{"formula": "InAl7N2Sb6", "sg": "Pmm2", "xc": "LDA", "remark": "doubtful: it includes the strain energy of another functional's geometry", "E_f [eV/atom]": -0.15}
{"formula": "Pt2Si", "sg": "P63/mmc, #194", "xc": "WC", "remark": "doubtful: it includes the strain energy of another functional's geometry", "E_f [eV/atom]": -0.47, "measured": "Pt2Si (I4/mmm): formation enthalpy = -213.4 kJ/mol"}